{"formula": "Fe5Co3", "sg": "I4/mmm, No. 139", "xc": "r2SCAN", "average Bader volume of Fe [Å3]": 11.1, "average Bader volume of Co [Å3]": 11.9}
{"formula": "CsCN3O6", "sg": "P21/c, No. 14", "xc": "r2SCAN", "⟨q_Bader⟩(Cs) [e]": 0.94, "⟨q_Bader⟩(C) [e]": 1.19, "⟨q_Bader⟩(N) [e]": 0.31, "⟨q_Bader⟩(O) [e]": -0.51}